compound & space group & system & observed & functional & remark & result \\
\hline
Ca2SnGeS4 & P2/m & - & - & PBEsol & - & bulk modulus 63 GPa \\
Ba2RuRhGe2 & P-4m2, #115 & uniaxial [100] strain of +1%, laterally clamped & - & PBEsol & - & average distance from each atom to its closest neighbor 2.750 angstrom; shortest Ru nearest-neighbour distance 2.466 angstrom; maximum first-shell bond length around ruthenium 2.478 angstrom \\
Zr2InC & R3m, #160 & - & - & r2SCAN+SOC & - & theoretical VBM–CBM gap 0.00 eV \\
GeS & P3m1, #156 & - & GeS (orthorhombic, Pnma): hole mobility = 90 cm²/(V s) & PBEsol on HSE06 bands+SOC & - & electron mobility averaged over all directions at 300 K 97.72 cm2/V·s; μn (⊥ c, T = 300 K) 112.1 cm2/V·s; direction-averaged hole drift mobility at 300 K 47.36 cm2/V·s; basal-plane μp at 300 K 20.92 cm2/V·s; hole mobility along the c axis at 300 K 100.2 cm2/V·s \\
BaPt2Li4 & I4/mmm, #139 & - & - & LDA & - & density of states within about 0.2 eV of the Fermi energy 0.521 states/eV per atom \\
MnPtNi4 & Cmmm, #65 & +1.5% [100] uniaxial strain & - & HSE06 & - & volume 12.7 Å³ per atom \\
2H-BaNiO3 & P63/mmc, #194 & uniaxial [0001] strain of -3%, laterally clamped & - & HISS+SOC & - & theoretical smallest valence-to-conduction band gap at the same k-point 3.873 eV; ΔE vs. the undeformed cell 12.06 meV per atom; applied uniaxial stress (σ > 0 for tension) -10.18 GPa \\
SrB2PtO6 & R-3, #148 & biaxially strained by +1% in the (11-20) plane & - & r2SCAN0 & - & theoretical smallest valence-to-conduction band gap at the same k-point 5.239 eV \\
BaPtSn3 & I4mm, #107 & - & - & PBEsol & - & formation energy per atom -0.74 eV/atom \\
ZrZnSn2 & P4/mmm, #123 & at 1.5 gigapascals & - & r²SCAN & - & lowest zone-center optical phonon frequency (negative if imaginary) 68.41 1/cm \\
Sc4Zr2In2ON & I4/mmm, #139 & - & - & HSE06 & - & bulk modulus 120 GPa \\
RbNaZnO2 & I4mm, #107 & - & - & LDA & - & formation energy per atom -1.35 eV/atom \\
ReB2 & R-3m, #166 & biaxially strained by -0.8% in the (10-10) plane & - & LDA & - & density of states within about 0.2 eV of the Fermi energy 0.277 states/eV per atom \\
RuO2 & P42/mnm & +1.5% uniaxial strain along [100], other dimensions held & - & HSE12s & - & density of states within about 0.2 eV of the Fermi energy 0.128 states/eV per atom; ΔE vs. the undeformed cell 2.720 meV per atom; applied uniaxial stress (σ > 0 for tension) 5.738 GPa \\
NaLuTe2 & R-3m, #166 & - & - & WC & - & effective mass of electrons 0.43 mₑ \\
Sn3S2Se4 & P3m1, #156 & - & - & r2SCAN+D3(BJ) & - & lowest zone-center optical phonon frequency (negative if imaginary) 19.59 1/cm \\
TiO2 & I-4, #82 & at the lattice parameters of GeO2 & unstrained TiO2 (phase not stated): band gap = 3.0 eV (bulk) & evGW@r2SCAN & - & theoretical VBM–CBM gap 7.69 eV \\
ordered Hg0.6Zn0.4S0.8Te0.2 & R3m, #160 & at the lattice parameters of Cd3Zn2S4Te & - & PET-MAD-S 1.6 (machine-learned potential) & without LO-TO splitting & ω_max(Γ) 332 1/cm \\
SrMgCu2 & R3m, #160 & at the lattice parameters of SrMgZn2 & - & optPBE-vdW & - & density of states within about 0.2 eV of the Fermi energy 0.485 states/eV per atom; ⟨vF⟩ 6.332 10⁵ m/s \\
AgHg2InTeSe3 & Cm, #8 & - & - & HSE06 & - & formation energy per atom -0.40 eV/atom \\
TiNb2Pt & Ama2, #40 & - & - & PET-OMAD-S (machine-learned potential) & without LO-TO splitting & ω_max(Γ) 295 1/cm \\
Cd2LaZn3 & P6/mmm, #191 & - & - & PBEsol & - & lowest zone-center optical phonon frequency (negative if imaginary) 40.77 1/cm \\
Ta4ZrRh & P4/mmm, #123 & - & - & TM & - & density of states within about 0.2 eV of the Fermi energy 0.974 states/eV per atom \\
RbPS3 & Immm & - & - & PBEsol & - & bulk modulus 10 GPa \\
CaPd3B & P4mm & - & - & HSEsol & without LO-TO splitting & ω_max(Γ) 510 1/cm \\
Ba3MgO4 & Cmmm, #65 & - & - & PBEsol+D3 & - & harmonic mean of the directional hole effective masses 0.800 mₑ \\
CaGa2Te4 & P-42m, #111 & - & - & LDA & - & effective mass of electrons 0.14 mₑ \\
Ca3SbBr3 & Pm-3m, #221 & - & - & r²SCAN & - & effective mass of electrons 0.42 mₑ \\
ordered CdSe0.25Te0.75 & Cmmm, #65 & - & - & HSE06 & - & formation energy per atom -0.42 eV/atom \\
TaNb5AsSb5 & Imm2, #44 & - & - & HSE06 & - & density of states within about 0.4 eV of the Fermi energy 0.261 states/eV per atom \\
SiCN2 & Pmn21, #31 & - & - & HSE06 & - & theoretical VBM–CBM gap 2.78 eV \\
CoAl4 & R-3m & - & - & LDA & - & magnetization M 0.08 μ_B/atom \\